{"compound": "interstitial O near the interface of SiO2 on the polar faces of 4H-SiC", "system": "4.9 Å into the 4H-SiC from interface 2, the C face, (000-1), of 4H-SiC against SiO2, bonded to 1 C + 2 Si at charge +2, bonded to 3 Si at charge -2", "method": "HSE06 hybrid DFT", "remark": "one site in one model", "integrated spin density in charge state -1 [μB]": 1, "shortest bond length of the O atom, to C, charge state -1 [Å]": 1.402, "IAO partial charge on O (charge state -1) [e]": -0.68, "maximum on-site spin moment from Hirshfeld partitioning, on Si, charge state -1 [μB]": 0.17}